gaseous Rh(O2CH)3, name: tris(formato)rhodium
functional: ωB97M-V//ωB97X-D3(BJ)
remark: not checked against measurements
vertical electron affinity: 0.86 eV
adiabatic electron affinity: 2.57 eV
anion vertical detachment energy: 4.37 eV

gaseous Nb(NEt2), name: (diethylamido)niobium
functional: B2GP-PLYP-D3(BJ)//ωB97X-D3(BJ)
remark: not checked against measurements; spin-contaminated
vertical electron affinity: 0.36 eV
adiabatic electron affinity: 0.47 eV
anion vertical detachment energy: 0.49 eV